Calculated properties

## Ba3Se2Po [P-3m1], (11-20) surface, 9.5 Å film
r²SCAN results
calculated minimum direct band gap: 2.073 eV

## trigonal Ag₅Cu [P3̄m1, no. 164], platinum substitutional on copper (Pt_Cu), 1 out of 4
PBEsol results
substitution energy: -0.41 eV

## TaVO5 [Pnma], C substituting for O (site 3 of 4), 1 in 20
HSE06 results
remark: doubtful: differences from other cells or methods may come from unequal k-meshes, smearings or other settings
highest spin moment of any atom: 0.896 Bohr magnetons

## Nb2Fe [I4/mmm]
PBEsol results
bulk elastic modulus: 200 GPa